DFT-HSE06 predicts that Ga7N3Sb2As2 (P1) has a ΔH_mix relative to Ga7N3As4 (R3) and Ga7N3Sb4 (R3) of 19.00 meV per atom.